First-principles data

crystal	symmetry	case	theory	remark	result
AgGa(SeO4)2	C2/m	holes	r2SCAN with spin–orbit coupling	The holes are so heavy that they may hop rather than move in bands, which the calculation assumes	Seebeck coefficient S at T = 600 K and doping concentration 1e+18 cm⁻³ 806 μV K⁻¹; Seebeck coefficient S at T = 600 K and doping concentration 1e+19 cm⁻³ 608 μV K⁻¹; Seebeck coefficient S at T = 600 K and doping concentration 1e+20 cm⁻³ 409 μV K⁻¹; Seebeck coefficient S at T = 600 K and doping concentration 1e+21 cm⁻³ 208 μV K⁻¹
Zr₂S	Pnnm	-	r2SCAN meta-GGA	-	upper limit of the phonon spectrum 337 cm^-1; DOS-weighted average phonon frequency ω_av 202 cm^-1; θ_D (from mean phonon frequency) 388 K; maximum phonon gap width Δω_max 29 cm^-1; zero-point vibrational energy 37.6 meV atom⁻¹; mass-specific isochoric heat capacity at 298 K 0.320 J/g·K
Zr₃O₃N₂	Cmc2₁	-	r2SCAN meta-GGA	signs depend on the cell's orientation	bare electronic contribution to r13 0.97 pm/V; bare electronic contribution to r51 0.91 pm/V; bare electronic contribution to r33 -0.77 pm/V; bare electronic contribution to r42 -0.20 pm/V; bare electronic contribution to r23 -0.19 pm/V
α-UOF₄	-	-	r2SCAN meta-GGA	-	phonon contribution to the Helmholtz free energy (T = 50 K) 49 meV atom⁻¹; phonon contribution to the Helmholtz free energy (T = 100 K) 45 meV atom⁻¹; phonon contribution to the Helmholtz free energy (T = 200 K) 27 meV atom⁻¹; phonon contribution to the Helmholtz free energy (T = 298 K) 0.0 meV atom⁻¹; phonon contribution to the Helmholtz free energy (T = 600 K) -121 meV atom⁻¹; phonon contribution to the Helmholtz free energy (T = 1000 K) -338 meV atom⁻¹
BaSrGeO4	P212121	-	r2SCAN meta-GGA	-	maximum thickness-shear-mode (TSM) coupling coefficient k² 0.1 %; maximum clamped-film piezoelectric constant e_31,f 0.15 C/m²; energy-harvesting figure of merit FOM_max 0.15 GPa
LiNbO3-type FeScO3	R3c	-	r2SCAN+U	-	pressure shift rate of the highest-frequency vibrational mode 4.3 cm-1/GPa; γ_i of the highest-frequency mode 1.29; minimum mode Grüneisen parameter for frequencies at or above 50 cm-1 0.76; bulk modulus (K) 193 GPa
VTaSr₂O₆	I4/m	-	r2SCAN+U	-	nearest-neighbour bond length d(Ta–O) 1.98 Å; nearest-neighbour bond length d(V–O) 1.98 Å; nearest-neighbour bond length d(Sr–O) 2.63 Å
stannite HgCu₂SiTe₄	-	-	HSE06 with spin–orbit coupling	-	S (undoped, 600 K) -248 μV K⁻¹; S (undoped, 900 K) -182 μV K⁻¹